First-principles data

hexagonal lanthanum oxide, N–Zr complex (NO–ZrLa), charge +1, spin 1/2, on the O site with 6 La at a mean 2.73 Å, about C1 symmetry, nucleus: La with 6 O at 2.36 to 2.76 Å and 1 N at 2.81 Å, 2.81 Å from the atom with the most spin by DD-PBE0 on HSE06 geometries (remark: this charge is never the stable one) => Voronoi atomic spin population ρ 0.013 electrons